Simulation summary

PET-OMAD-S (machine-learned potential) run on CdHgTe5Zn3 (Cc) finished: formation enthalpy = -0.34 eV per atom
optB88-vdW run on Mo3S8Ta (P-6m2) finished: formation enthalpy = -1.13 eV per atom
rev-vdW-DF2 run on Pt2SSeTe2 (P3m1) finished: formation enthalpy = -0.37 eV per atom
PBEsol run on Sn2SSe (R-3m), R-3m order with 25% unlike pairs finished: formation enthalpy = -0.45 eV per atom
PET-OMAD-S+D3(BJ) (machine-learned potential) run on InGaTe2 (R3m) finished: formation enthalpy = -0.21 eV per atom
PBEsol run on Heusler AlRu2Ti finished: formation enthalpy = -0.74 eV per atom
PET-OMAD-S (machine-learned potential) run on Al3Ga3InP7 (Cm) finished: formation enthalpy = -0.44 eV per atom
LDA run on cobalt ditelluride (CoTe2) (P63/mmc) finished: formation enthalpy = -0.04 eV per atom [measured: CoTe2 (Pnnm): formation enthalpy -19.5 kcal/mol, or -0.282 eV/atom (measured at 603-723 K, corrected to 298 K with estimated heat capacity change, emf cell)]